Calculated properties

HNMe2 adsorbed on α-cristobalite SiO2(101) with 4.9 Cl per nm², molecular adsorbate, areal density 0.61 nm⁻² by r2SCAN+rVV10 -> shortest nonbonded H···Cl distance between adsorbate H and surface Cl 2.85 angstrom